Simulation summary

When a bromine dopant on a selenium site ($\mathrm{Br_{Se}}$) in monoclinic arsenic selenide in #14 (4e Wyckoff site, 2 As neighbours, mean distance 2.43 Å) is calculated with HSE (remark: this method missed its lab check), the ε(+1/0) − E$_v$ is 1.09 eV, the donor ionization energy (+1/0) is 0.96 eV, the acceptor ionization energy (0/−1) is 1.38 eV and the E$_c$ − ε(0/−1) is 0.68 eV.